compound, case, functional, remark, mean S-Si ICOHP (added S bonded to 2 Si) [eV], mean S-Si bond order ICOBI (added S bonded to 2 Si)
surface formed by adsorbing 14.2 S per nm² on clean NiSi(010) (Miller indices in the Pnma cell whose shortest axis is b), 1.13 nm² cell, r2SCAN+rVV10, "a rebuilt layer, which a real surface needn't reach; from a provisional projection; the starting surface has a lower form", -6.28, 0.88